{"compound": "Ba2SrCu6Al3", "space_group": "C2/m, no. 12", "method": "r2SCAN+D3(BJ)-ATM", "energy of mixing from BaCu2Al and SrCu2Al in the R-3m structure [meV/atom]": 3.843}